Calculations on VTcO<sub>6</sub> [P1, triclinic] with r2SCAN yield a density of 4.09 g cm⁻³, a formation energy ΔE<sub>cp</sub> relative to the most competing phases of 71 meV per atom and a crystal binding energy relative to isolated atoms of 5.29 eV/atom.

With r2SCAN, we obtain for ThIrGa [P-62m] a density of 13.31 g cm⁻³, a formation energy ΔE<sub>cp</sub> relative to the most competing phases of -56 meV per atom, a crystal binding energy relative to isolated atoms of 6.29 eV/atom and a total DOS at the Fermi energy of 0.57 per eV per atom.

With r2SCAN+D4, we obtain for W2MoS6 [Cm] a density of 6.65 g cm⁻³ and a formation energy ΔE<sub>cp</sub> relative to the most competing phases of -2 meV per atom.

With r2SCAN, we obtain for BaPb(CO<sub>3</sub>)<sub>2</sub> [Pm, monoclinic] a density of 5.19 g cm⁻³, a formation energy ΔE<sub>cp</sub> relative to the most competing phases of 27 meV per atom and a crystal binding energy relative to isolated atoms of 5.66 eV/atom.

Calculations on TaO(PO<sub>4</sub>) [Ama2, orthorhombic] with r2SCAN yield a density of 5.89 g cm⁻³, a formation energy ΔE<sub>cp</sub> relative to the most competing phases of 41 meV per atom and a crystal binding energy relative to isolated atoms of 6.42 eV/atom.

With r2SCAN, we obtain for Na<sub>5</sub>(CN<sub>2</sub>)<sub>2</sub>(N<sub>3</sub>) [I4/mmm, tetragonal] a density of 2.15 g cm⁻³, a formation energy ΔE<sub>cp</sub> relative to the most competing phases of -3 meV per atom and a crystal binding energy relative to isolated atoms of 4.32 eV/atom.

With r2SCAN, we obtain for PdAu<sub>2</sub>Zn [P4/mmm, tetragonal] a density of 14.86 g cm⁻³, a formation energy ΔE<sub>cp</sub> relative to the most competing phases of -14 meV per atom, a crystal binding energy relative to isolated atoms of 3.42 eV/atom and a total DOS at the Fermi energy of 0.17 per eV per atom.

With r2SCAN, we obtain for Na<sub>2</sub>RuONCl<sub>5</sub> [Pmn2<sub>1</sub>, orthorhombic] a density of 2.62 g cm⁻³, a formation energy ΔE<sub>cp</sub> relative to the most competing phases of 18 meV per atom and a crystal binding energy relative to isolated atoms of 3.47 eV/atom.

Calculations on In4SiP [P-3m1] with r2SCAN yield a density of 5.75 g cm⁻³, a formation energy ΔE<sub>cp</sub> relative to the most competing phases of 103 meV per atom, a crystal binding energy relative to isolated atoms of 2.96 eV/atom and a total DOS at the Fermi energy of 0.33 per eV per atom.

Calculations on Ti2RhB2 [P4/mbm] with r2SCAN yield a density of 6.65 g cm⁻³, a formation energy ΔE<sub>cp</sub> relative to the most competing phases of 54 meV per atom, a crystal binding energy relative to isolated atoms of 6.38 eV/atom and a total DOS at the Fermi energy of 0.48 per eV per atom.

With r2SCAN, we obtain for Tc<sub>2</sub>Os<sub>7</sub>C [P-6m2, hexagonal] a density of 19.39 g cm⁻³, a formation energy ΔE<sub>cp</sub> relative to the most competing phases of 49 meV per atom, a crystal binding energy relative to isolated atoms of 7.71 eV/atom and a total DOS at the Fermi energy of 0.54 per eV per atom.

With rev-vdW-DF2, we obtain for (CF<sub>4</sub>)(ClF) [R3m, rhombohedral] a density of 1.96 g cm⁻³ and a formation energy ΔE<sub>cp</sub> relative to the most competing phases of 53 meV per atom.

Calculations on KMgAsO<sub>3</sub> [P2<sub>1</sub>3, cubic] with r2SCAN yield a density of 3.43 g cm⁻³, a formation energy ΔE<sub>cp</sub> relative to the most competing phases of 137 meV per atom and a crystal binding energy relative to isolated atoms of 4.29 eV/atom.

Calculations on NaIrB [P4/nmm, tetragonal] with r2SCAN yield a density of 8.15 g cm⁻³, a crystal binding energy relative to isolated atoms of 5.06 eV/atom and a total DOS at the Fermi energy of 0.17 per eV per atom.

With r2SCAN+D4, we obtain for LaTeCl [P4/nmm] a density of 5.86 g cm⁻³ and a formation energy ΔE<sub>cp</sub> relative to the most competing phases of -19 meV per atom.

Calculations on Cs<sub>2</sub>HfI<sub>6</sub> [P-3m1, trigonal] with r2SCAN+rVV10 yield a density of 5.20 g cm⁻³, a formation energy ΔE<sub>cp</sub> relative to the most competing phases of 21 meV per atom and a crystal binding energy relative to isolated atoms of 3.32 eV/atom.

Calculations on Ca<sub>2</sub>Pd<sub>2</sub>Cd [Immm, orthorhombic] with r2SCAN+rVV10 yield a density of 6.04 g cm⁻³, a formation energy ΔE<sub>cp</sub> relative to the most competing phases of -23 meV per atom, a crystal binding energy relative to isolated atoms of 3.58 eV/atom and a total DOS at the Fermi energy of 0.40 per eV per atom.

With rev-vdW-DF2, we obtain for BiMg<sub>2</sub>GaTe<sub>2</sub> [P6<sub>3</sub>/mmc, hexagonal] a density of 4.65 g cm⁻³, a formation energy ΔE<sub>cp</sub> relative to the most competing phases of 214 meV per atom and a total DOS at the Fermi energy of 0.28 per eV per atom.

Calculations on γ-glycine (C<sub>2</sub>H<sub>5</sub>O<sub>2</sub>N) with vdW-DF2 yield a density of 1.52 g cm⁻³.

With r2SCAN+rVV10, we obtain for YAgSb<sub>2</sub> [P4/nmm, tetragonal] a density of 7.55 g cm⁻³, a formation energy ΔE<sub>cp</sub> relative to the most competing phases of -18 meV per atom, a crystal binding energy relative to isolated atoms of 4.00 eV/atom and a total DOS at the Fermi energy of 0.27 per eV per atom.

Calculations on MoTcRh<sub>2</sub> [I4/mmm, tetragonal] with r2SCAN yield a density of 11.71 g cm⁻³, a formation energy ΔE<sub>cp</sub> relative to the most competing phases of 59 meV per atom, a crystal binding energy relative to isolated atoms of 5.85 eV/atom and a total DOS at the Fermi energy of 0.66 per eV per atom.

With r2SCAN+rVV10, we obtain for Cs<sub>2</sub>LiLuCl<sub>6</sub> [Fm-3m, cubic] a density of 4.01 g cm⁻³, a formation energy ΔE<sub>cp</sub> relative to the most competing phases of -27 meV per atom and a crystal binding energy relative to isolated atoms of 4.08 eV/atom.

Calculations on BaAuGa [P-6m2, hexagonal] with r2SCAN yield a density of 7.90 g cm⁻³, a crystal binding energy relative to isolated atoms of 3.44 eV/atom and a total DOS at the Fermi energy of 0.434 per eV per atom.

With r2SCAN, we obtain for Pd<sub>7</sub>Be [R3, rhombohedral] a density of 10.92 g cm⁻³, a crystal binding energy relative to isolated atoms of 4.15 eV/atom and a total DOS at the Fermi energy of 1.208 per eV per atom.